DFT results

| crystal | symmetry | method | formation energy [eV atom⁻¹] |
|---|---|---|---|
| Sc3CoNi2Sb3 | I-4m2 | r²SCAN | -0.87 |
| YOBr | Pmmn | r²SCAN | -3.17 |